We ran transition-state theory on r2SCAN+rVV10 on the reaction Cl* + H* → HCl(g) (recombinative desorption) at two top atoms that surface each other across a trough (Si-Cl and Ge-H) on otherwise H-covered Si(110) (1.25 nm² cell) (remark: this method missed its lab check on barriers; the products lie above the transition state) and found that its decadic logarithm of the kinetic constant for passing over the barrier, k in s⁻¹, at 400 °C is -5.7, its decadic logarithm of the kinetic constant for passing over the barrier, k in s⁻¹, at 600 °C is -1.2, its decadic logarithm of the kinetic constant for passing over the barrier, k in s⁻¹, at 800 °C is 1.7 and its decadic logarithm of the kinetic constant for passing over the barrier, k in s⁻¹, at 1000 °C is 3.7.
When the reaction O-H* + (O)2Si(OEt)2* → (O)3Si(OEt)* + EtOH (later ligand exchange; following O-H* + Si(OEt)4 → O-Si(OEt)3* + EtOH and then O-H* + O-Si(OEt)3* → (O)2Si(OEt)2* + EtOH; the grafted Si is bonded to two O of the surface) on a-SiO2 with 4.1 OH/nm² (surface cell area 1.45 nm²) is calculated with transition-state theory on HSE06-D3(BJ)//r2SCAN+rVV10 (remark: r2SCAN+rVV10 missed its lab check on barriers; may be largely strain; one patch of a glass that a learned potential made), the decadic logarithm of the kinetic constant for passing over the barrier, k in s⁻¹, at 100 °C is -12.3, the decadic logarithm of the kinetic constant for passing over the barrier, k in s⁻¹, at 200 °C is -7.0, the decadic logarithm of the kinetic constant for passing over the barrier, k in s⁻¹, at 300 °C is -3.6 and the decadic logarithm of the kinetic constant for passing over the barrier, k in s⁻¹, at 400 °C is -1.2.
We ran transition-state theory on HSE06-D3(BJ)//r2SCAN+rVV10 on the etch step (*Si)SiF3 + HF(g) + NH3(g) → *SiH + NH3(g) + SiF4(g) (HF breaking the last Si-Si back bond, with NH3 as the proton's relay; once the site has reacted with 2 HF) on H-terminated Si(110) (one H per surface Si atom) (1.25 nm² supercell) (remark: r2SCAN+rVV10 missed its lab check on barriers) and found that its log10 of the rate constant of crossing the barrier in s⁻¹ (from an intermediate, 25 °C) is 7.6, its log10 of the rate constant of crossing the barrier in s⁻¹ (from an intermediate, 250 °C) is 10.3 and its log10 of the rate constant of crossing the barrier in s⁻¹ (from an intermediate, 600 °C) is 11.7.
We ran transition-state theory on rev-vdW-DF2//r2SCAN+rVV10 on the etch step (*N)3Si(NH2) + HF(g) + NH3(g) → (*N)3SiF + NH3(g) + NH3(g) (HF replacing NH2, with NH3 as the proton's relay) on NH2/NH-terminated a-Si3N4 (4.3 NH2 nm⁻², 4.3 NH nm⁻²) (four-coordinate Si site, Si-N = 1.72/1.75/1.77/1.77 Å in the initial state, 1.72 Å bond dissociates, 1.16 nm² periodic cell) (remark: r2SCAN+rVV10 missed its lab check on barriers; a lower adsorbed state, with the proton already passed, may exist; a proton is already shared or passed in the adsorbed state; its edge-sharing tetrahedra may be unusually reactive; one patch of a glass that a learned potential made; one site of one small amorphous model; the surface is metastable, as it has a lower form) and found that its base-10 logarithm of the first-order rate constant in s⁻¹ for reaction of the adsorbed reactant at 25 °C is -7.7, its base-10 logarithm of the first-order rate constant in s⁻¹ for reaction of the adsorbed reactant at 250 °C is 0.9 and its base-10 logarithm of the first-order rate constant in s⁻¹ for reaction of the adsorbed reactant at 600 °C is 5.5.